| Crystal | Symmetry | Theory | Remark | Energy of mixing from Sc2InYN4 and Sc2InGaN4 in the Cmmm structure [meV/atom] |
|---|---|---|---|---|
| Sc4In2YGaN8 | Immm | LDA | doubtful: it includes the strain energy of another functional's geometry | 15.84 |